First-principles data

With DFT-r2SCAN, we obtain for Ti5NiN [C2/m] a ΔHf of -0.68 eV/atom. Calculations on SrLaFeRuO6 [P21] with DFT-r2SCAN yield a ΔHf of -2.41 eV/atom.